First-principles data

We ran optPBE-vdW on ordered Cs0.5Rb0.5InBr2 (C2, #5) (remark: doubtful: this method may have relaxed the cell to another structure than the given one) and found that its mixing enthalpy with respect to C2/c CsInBr2 and C2/c RbInBr2 is 5.154 meV/atom.